DFT results

[r2SCAN+rVV10] ThAs2 (space group I4/mmm): ωp,min over all directions = 3.16 eV, maximum directional plasma frequency ωp,max = 4.86 eV, √⟨v_F²⟩ = 7.77 10⁵ m/s, ρ × λ = 21.7 10⁻¹⁶ Ω m², ρλ figure of merit along the optimum axis = 17.8 10⁻¹⁶ Ω m², highest ρλ among the transport axes = 38.6 10⁻¹⁶ Ω m²
[r2SCAN+rVV10] ZrPbO3 (space group R3c): ρ_calc = 8.04 g cm⁻³, E_compound − E_competing phases = 27 meV atom⁻¹, E_coh per atom = 6.29 eV per atom; vs lab value: ZrPbO3 (Pbam): density 8.3 g/cm³
[hybrid DFT (HSE06)] Y2BaSi3O10 (space group P21/m): calculated smallest direct gap = 6.69 eV
[DFT (r2SCAN)] SrTlIn3 (space group I4mm): ρ_calc = 7.05 g cm⁻³, E_coh per atom = 2.54 eV per atom, total density of states (TDOS) at EF = 0.232 per eV per atom
[DFT (r2SCAN)] B2P2O7F2 (space group P21212): enthalpy of formation = -2.50 eV per atom
[DFT (r2SCAN)] Ir2OsMg (space group Imm2): net magnetic moment μ = 0.00 μB per atom
[DD-r2SCANH with spin-orbit coupling] NaIOF2 (space group Cmc21): calculated energy gap = 5.70 eV
[DFT (r2SCAN)] TaV4C5 (space group I4/m): ρ_calc = 7.83 g cm⁻³, E_compound − E_competing phases = 88 meV atom⁻¹, E_coh per atom = 7.01 eV per atom, total density of states (TDOS) at EF = 0.54 per eV per atom
[DFT (r2SCAN)] CaIn4P4 (space group P-3m1): V/N = 25.3 Å³/atom
[phonons alone in r2SCAN, at 300 K] LuYMg2Hg4 (space group P4/mmm): electron λ_mfp (300 K, r2SCAN) = 13.7 nm
[hybrid DFT (HSE06)] BSeCl (space group Amm2): calculated smallest direct gap = 2.74 eV
[DFT (r2SCAN)] LaAgPb2 (space group P4/nmm): net magnetic moment μ = 0.00 μB per atom
[DFT (r2SCAN)] W4YNa5O16 (space group I41/a), temperature: 300: four-phonon scattering fraction for heat-carrying modes at 300 K from the Boltzmann transport equation with r2SCAN = 10 %, mean free path above which phonons carry half of the heat at 300 K (Boltzmann transport, r²SCAN) = 10.0 nm
[DFT (r2SCAN)] Be3Pd2Y (space group Amm2): enthalpy of formation = -0.51 eV per atom
[r2SCAN+D4] Ge3TeF6 (space group P1): E_compound − E_competing phases = 111 meV atom⁻¹
[r2SCAN+rVV10] ordered K0.5Na0.5Cl (space group Pmmn): enthalpy of formation = -2.18 eV per atom